DFT results

Ru (Im-3m) | PBEsol | DOS near E_F (about ±0.2 eV) 1.924 states/eV per atom | average Fermi velocity 3.733 10⁵ m/s
TaNb2HfC3 (R3m), on the lattice of TaNb2VC3 | PBEsol | DOS near E_F (about ±0.2 eV) 0.378 states/eV per atom
B4 Co1 Fe3 (Pm) | LDA | DOS near E_F (about ±0.2 eV) 0.701 states/eV per atom | spin polarization P close to the Fermi level -70.05 % | highest spin moment of any atom 1.278 μB
PdNi3Ge4 (Pm), +1% uniaxial strain along [010] | PBE | DOS near E_F (about ±0.2 eV) 0.341 states/eV per atom | energy relative to the unstrained structure 0.437 meV per atom | stress along the uniaxial loading direction (positive for tension) 0.948 GPa
Br1 Cl1 Fe1, ultrathin sheet | PBE | DOS near E_F (about ±0.2 eV) 0.761 states/eV per atom | spin polarization P close to the Fermi level -100 % | highest spin moment of any atom 3.440 μB | in-plane ⟨Y_2D⟩ 37.07 N/m
Nb2InC MAX phase (P63/mmc) | PBE | DOS near E_F (about ±0.2 eV) 0.462 states/eV per atom
Ga4 Nb1 Sc1 (F222) | r2SCAN | DOS near E_F (about ±0.2 eV) 0.647 states/eV per atom
Co6 Fe1 Pt1 (P4/mmm), (110) plane strained biaxially by +1.5%, remaining dimensions unchanged | PBE | DOS near E_F (about ±0.2 eV) 1.157 states/eV per atom | spin polarization P close to the Fermi level -70.76 % | highest spin moment of any atom 2.607 μB
Pt4SiGe3 (Pm) | PBEsol | DOS near E_F (about ±0.2 eV) 0.258 states/eV per atom
Cu1 Ir1 (Cmmm) | PBEsol | DOS near E_F (about ±0.2 eV) 1.055 states/eV per atom | average Fermi velocity 3.875 10⁵ m/s
Ba2 Bi1 O6 Ta1 (P4/mmm) | r2SCAN | DOS near E_F (about ±0.2 eV) 0.085 states/eV per atom
cubic LaTiO3 (Pm-3m) | r2SCAN | DOS near E_F (about ±0.2 eV) 0.396 states/eV per atom
CsCl-type RuAl | PBE | DOS near E_F (about ±0.2 eV) 0.805 states/eV per atom | average Fermi velocity 5.485 10⁵ m/s
Zn4CI4 (I4/mmm) | PBEsol | DOS near E_F (about ±0.2 eV) 0.300 states/eV per atom
Fe3 Mn3 Sn2 (P-6m2), (0001)-plane biaxial strain: +0.5% | PBEsol | DOS near E_F (about ±0.2 eV) 0.777 states/eV per atom | spin polarization P close to the Fermi level 27.45 % | highest spin moment of any atom 1.881 μB | energy relative to the unstrained structure 0.528 meV per atom | mean in-plane stress (negative in compression) 1.452 GPa
La1 O2 S1 Ti1 (P4/mmm) | r²SCAN+rVV10 | DOS near E_F (about ±0.2 eV) 0.370 states/eV per atom
In4 S3 Te3 (C2/m) | PBE+D3(BJ) | DOS near E_F (about ±0.2 eV) 0.214 states/eV per atom
Ir1 Ni2 Si6 (P-3m1) | PBE | DOS near E_F (about ±0.2 eV) 0.281 states/eV per atom
Mo1 N2 W1 (Pmc21), (100) plane strained biaxially by +3%, remaining dimensions unchanged | PBEsol | DOS near E_F (about ±0.2 eV) 0.486 states/eV per atom | energy relative to the unstrained structure 49.14 meV per atom | mean in-plane stress (negative in compression) 24.54 GPa
C3 Ti4 (R3m), uniaxial strain ε = -2% along [0001] | PBEsol | DOS near E_F (about ±0.2 eV) 0.390 states/eV per atom | energy relative to the unstrained structure 3.977 meV per atom | stress along the uniaxial loading direction (positive for tension) -5.558 GPa
rock-salt InAs (Fm-3m) | PBE | DOS near E_F (about ±0.2 eV) 0.611 states/eV per atom | average Fermi velocity 7.960 10⁵ m/s
HfFe2 (Fd-3m) | r2SCAN | DOS near E_F (about ±0.2 eV) 0.482 states/eV per atom | spin polarization P close to the Fermi level 0.60 % | highest spin moment of any atom 2.241 μB
Al1 B1 Ti3 (Pm-3m) | revPBE | DOS near E_F (about ±0.2 eV) 0.612 states/eV per atom
As1 Fe1 (Pnma), in the unit cell of FeP | r2SCAN (remark: doubtful) | DOS near E_F (about ±0.2 eV) 0.109 states/eV per atom
Cu3 Ni3 Sn2 (R-3m), under 15 GPa | r2SCAN | DOS near E_F (about ±0.2 eV) 0.403 states/eV per atom
Al1 Cu1 (R-3m), (10-10) plane strained biaxially by +2.4%, remaining dimensions unchanged | PBE | DOS near E_F (about ±0.2 eV) 0.337 states/eV per atom | energy relative to the unstrained structure 11.15 meV per atom | mean in-plane stress (negative in compression) 5.340 GPa
MnCoAlSi (F-43m), +0.75% uniaxial strain along [111] | r2SCAN (remark: doubtful) | DOS near E_F (about ±0.2 eV) 0.618 states/eV per atom
Ag1 Au4 In2 Sn1 (Pmm2), uniaxial strain ε = -1.5% along [100] | LDA | DOS near E_F (about ±0.2 eV) 0.322 states/eV per atom
In1 N1 (P-6m2) | PBE | DOS near E_F (about ±0.2 eV) 0.181 states/eV per atom | average Fermi velocity 4.003 10⁵ m/s | total energy per atom referenced to the wurtzite (B4) structure 573.3 meV per atom
IrWO5 (Amm2), +1.6% biaxial strain in the (001) plane, other dimensions held | PBEsol | DOS near E_F (about ±0.2 eV) 0.287 states/eV per atom | energy relative to the unstrained structure 12.56 meV per atom | mean in-plane stress (negative in compression) 9.385 GPa
Co3PtGeSi3 (R3), +2.4% biaxial strain in the (0001) plane, other dimensions held | PBE | DOS near E_F (about ±0.2 eV) 0.481 states/eV per atom | mean in-plane stress (negative in compression) 7.788 GPa
AlB2-type VB2 (P6/mmm) | PBEsol | DOS near E_F (about ±0.2 eV) 0.398 states/eV per atom | average Fermi velocity 4.985 10⁵ m/s | G_Hill 256.9 GPa | E_Hill 599.4 GPa | C11 713.4 GPa | C12 125.6 GPa [measured: Young's modulus = 510 GPa]